Calculated properties

## hydroxylated α-Al2O3(0001) slab with 15.3 bridging OH per nm² of surface, ordered monolayer of the aminosilane C12H29NSi (O-H* + R-SiMe2(NMe2) → O-SiMe2R* + HNMe2, R = octyl), molecules packed at 3.41 per nm², 2 to a cell
BEEF-vdW on rev-vdW-DF2 geometries results
remark: not checked against measurements
reaction energy per molecule relative to the uncoated surface and gas-phase molecules (negative = favorable): 0.65 eV

## gas-phase reaction SnI4 + H2S → SnI3(SH) + HI
PBE0-D3(BJ) results
absolute value of the TS imaginary frequency: 340 cm^-1
transition-state S-H bond length (bond being broken): 1.580 Å
transition-state Sn-I bond length (bond being broken): 3.249 Å
interatomic distance between iodine and hydrogen in the transition state, for the bond that forms: 1.954 Å
interatomic distance between tin and sulfur in the transition state, for the bond that forms: 2.546 Å

## gas-phase reaction GeMe3(SH) → GeMe3 + SH
r2SCAN-D4//PBE0-D3(BJ) results
remark: not checked against measurements
bond dissociation enthalpy (BDE) at 298 K: 338.9 kJ mol⁻¹

## amorphous HfO2 surface bearing 6.7 OH groups per nm², full inhibitor layer of benzaldehyde (bound by benzaldehyde → benzaldehyde*), in-plane cell area 1.19 nm², areal density of 0.8 molecules/nm²
transition-state theory on optB88-vdW//r2SCAN+rVV10 results
remark: r2SCAN+rVV10 missed its lab check on layers' densities and losses; one more molecule would fit; one patch of a glass that a learned potential made; this layer may not form
log10 of the molecular desorption rate constant in s⁻¹ at 150 °C: 3.1
log10 of the molecular desorption rate constant in s⁻¹ at 250 °C: 6.0
log10 of the molecular desorption rate constant in s⁻¹ at 350 °C: 7.9
log10 of the molecular desorption rate constant in s⁻¹ at 450 °C: 9.2

## α-cristobalite SiO2(101) with 4.9 single silanols per nm², surface O atom (bonded to H and Si, and to Hf of the adsorbate; level with the adsorbate-free surface's top heavy atom) beside the adsorbed product of the step O-HfCl3* + MeNH2 → O-HfCl2(NHMe)* + HCl (earlier: HfCl4 binds at O-H and loses Cl as HCl), coverage 0.61 per nm²
r2SCAN+rVV10 results
remark: the product may have lower forms
O–H bond length: 0.97 Å
O–Si bond length: 1.67 Å
O–Hf bond length to the adsorbate: 2.36 Å

## the reaction Ta(N(CH3)2)4(NH2)* + H* → Ta(N(CH3)2)3(NH2)* + HN(CH3)2* on N-terminated ε-TaN(10-11)
RPBE//rev-vdW-DF2 results
remark: a much lower path may exist
activation energy relative to the separately adsorbed reactants: 2.76 eV

## 2H-AlN, complex formed by an Al monovacancy and Al-site B, most stable geometry for each charge state
HSE06 results
remark: not checked against measurements
hydrostatic strain-induced shift in formation energy for charge state q = -3 at ΔV/V = -1.5%, with E_F at the valence band maximum: -77 meV
hydrostatic strain-induced shift in formation energy for charge state q = -3 at ΔV/V = +1.5%, with E_F at the valence band maximum: 55 meV
formation enthalpy change of the defect in charge state -3 with -2% equibiaxial strain in the (001) plane, Fermi energy at the valence-band edge: 534 meV
formation enthalpy change of the defect in charge state -3 with +2% equibiaxial strain in the (001) plane, Fermi energy at the valence-band edge: -736 meV
formation enthalpy change of the defect in charge state -3 with uniaxial loading along [100] to -1% strain, preferred orientation, Fermi energy at the valence-band edge: 92 meV
formation enthalpy change of the defect in charge state -3 with uniaxial loading along [100] to +1% strain, preferred orientation, Fermi energy at the valence-band edge: -170 meV

## melt-quenched amorphous InGaZnO4 (quench rate 3 K/ps), O atom (bonded to 1 Ga and 2 Zn; 3.01 Å from the defect) at interstitial H (charge +1; as a hydroxyl; nearest metals Zn at 2.3 Å, Ga at 2.4 Å, In at 2.5 Å, In at 2.8 Å and Zn at 3.0 Å)
HSE06 on r2SCAN geometries results
remark: such values missed their lab check; a learned potential made the glass; includes a lasting rearrangement of the glass
¹⁷O quadrupole coupling constant (C_Q): 5.11 MHz

## Cl adsorbed on clean Cu(110), coverage 8.4 nm⁻², 0.72 nm² supercell
r2SCAN+rVV10 results
number of severed backbonds in the slab cell: 0.0

## reaction Me-amd* → CH3CNCH3* + CH3N* on Si-terminated MnP-type RhSi(011) (axes b < a < c), Me-amd: N,N'-dimethylacetamidinate
rev-vdW-DF2 results
remark: this method missed its lab check
intrinsic activation energy of the surface step, from the adsorbed reactant: 1.07 eV

## polar orthorhombic (Pca21) ZrO2 with Nd on 6.25% of the cation sites and compensating vacancies on 1.56% of the O sites, cell and ions relaxed to zero stress, single Zr30Nd2O63 SQS cell
PBEsol results
remark: not checked against measurements
B_H: 196 GPa
G_VRH: 93 GPa

## unsupported 5-cation-layer Hf0.5Zr0.5O2 (111) slab cleaved from the monoclinic P21/c phase, Hf and Zr occupying alternate planes, O adatoms in a peroxide configuration, 4 per side per 49 Å² surface cell
one-shot HSE06 on r2SCAN+rVV10 orbitals and geometries results
remark: not checked against measurements; the k-mesh can miss a band edge
ionization potential (IP) at the face with the higher vacuum level: 8.12 eV
lower of the two faces' vacuum levels minus the valence band edge energy: 7.98 eV
E_EA on the high-vacuum-level side of the film: 3.61 eV
depth of the conduction band minimum below the lower of the two surface vacuum levels: 3.47 eV
calculated energy gap (counting any surface states): 4.5 eV